Task: estimate the HSE06 result for CsCuF6Rh in Imma.
Answer: magnitude of the largest Cu magnetic moment within atomic spheres 0.83 μB

Task: estimate the r2SCAN result for Sc2(CO3)3 in I213.
Answer: valence-band separation Ev1 − Ev2 0.00 eV